Calculations on NiAuSe2 (space group R-3m, rhombohedral) with r²SCAN yield a mean interband ε2 from 800 to 2500 nm of 14.

With r²SCAN, we obtain for Sc3Ir7P4 (space group C2/m, monoclinic) a mean interband ε2 from 800 to 2500 nm of 23.